Calculated properties

| crystal | symmetry | functional | closest Pt–P contact distance [Å] | shortest Pt–Pt bond length [Å] | closest Pt–Zn contact distance [Å] | closest Sr–P contact distance [Å] |
|---|---|---|---|---|---|---|
| ZnPt7Sr2P3 | I-4m2, #119 | r2SCAN | 2.35 | 2.79 | 2.79 | 3.09 |